Computed values

compound & symmetry & method & result \\
\hline
Bi$_2$Sr$_5$OSe & No. 123 & SevenNet-0 (machine-learned potential) & V/N 32.6 Å^3/atom \\
ordered SnReS$_{1.5}$Te$_{2.5}$ & No. 156 & rVV10 & density of states within about 0.4 eV of the Fermi energy 0.720 states/eV per atom \\